First-principles data

[RPA@r2SCAN] In3Se [R-3m, rhombohedral]: ΔE relative to Imm2 = -32.80 meV/atom
[HSE06] LaZnGa [Imma, orthorhombic] (remark: doubtful: it includes the strain energy of another functional's geometry): ΔE relative to Imm2 = 76.49 meV/atom
[MACE-MPA-0 (machine-learned potential)] sulvanite-type copper vanadium selenide, input structure: Cmm2, No. 35: ΔE relative to Imm2 = -137.0 meV/atom
[r2SCAN] rock-salt stannous sulfide: ΔE relative to Imm2 = 26.53 meV/atom